Computed values

At the harmonic transition-state theory on RPBE//rev-vdW-DF2 level, the reaction chd* → cyclo[CH2CHCHCHCHCH]* + H* on Ru(0001) precovered with 7.9 CO per nm² (1.02 nm² cell, chd: 1,3-cyclohexadiene) (remark: may be too fast, as any rise to the separated fragments isn't counted; the reactant is unbound in this method, so this means little) shows a log10 of the forward rate constant in s⁻¹ (200 °C) of 12.9, a log10 of the forward rate constant in s⁻¹ (300 °C) of 13.0 and a log10 of the forward rate constant in s⁻¹ (400 °C) of 13.0.
At the DD-RSH-CAM level, Ir on Al's site in Ga3AlP4 (P-43m) (an ordered alloy) shows a distance from the Ir atom to its nearest neighbour, P (charge +2) of 2.25 Å, a displacement of the Ir atom from the lattice site (charge +2) of 0.01 Å, a distance from the Ir atom to its nearest neighbour, P (charge +1) of 2.27 Å, a displacement of the Ir atom from the lattice site (charge +1) of 0.10 Å, a distance from the Ir atom to its nearest neighbour, P (charge 0) of 2.27 Å and a displacement of the Ir atom from the lattice site (charge 0) of 0.25 Å.